Computed values

CdZn3BiSb7 (space group P21), temperature: 600, bands: hse06, carriers: electrons, doping: 19
functional: AMSET without the carriers' screening of phonons (r2SCAN's bands fitted to HSE06's, with spin-orbit coupling)
polar optical phonon scattering rate of electrons in the pure crystal at 600 K: 15.1 per ps
Seebeck coefficient calculated with AMSET at 600 K and an electron concentration of 10¹⁹ cm⁻³: -378 μV/K

ZnSb2 (space group #33), temperature: 600, bands: hse06, carriers: electrons, doping: 19
functional: AMSET without the carriers' screening of phonons (r2SCAN's bands fitted to HSE06's, with spin-orbit coupling)
polar optical phonon scattering rate of electrons in the pure crystal at 600 K: 13.3 per ps
Seebeck coefficient calculated with AMSET at 600 K and an electron concentration of 10¹⁹ cm⁻³: -384 μV/K

Ge3TeSe2 (space group #62), temperature: 600, bands: hse06, carriers: electrons, doping: 19
functional: AMSET without the carriers' screening of phonons (r2SCAN's bands fitted to HSE06's, with spin-orbit coupling)
polar optical phonon scattering rate of electrons in the pure crystal at 600 K: 70.3 per ps
Seebeck coefficient calculated with AMSET at 600 K and an electron concentration of 10¹⁹ cm⁻³: -342 μV/K